Simulation summary

| compound | functional | remark | log10(k_des/s⁻¹) at 200 °C | log10(k_des/s⁻¹) at 300 °C | log10(k_des/s⁻¹) at 400 °C |
|---|---|---|---|---|---|
| adsorbed H₂O on silicon-terminated MoSi₂(101̄1) (hexagonal polymorph) | detailed balance with unit sticking on r²SCAN+rVV10//rev-vdW-DF2 | the same calculation in rev-vdW-DF2 missed its lab check on binding energies | 10.6 | 11.4 | 12.0 |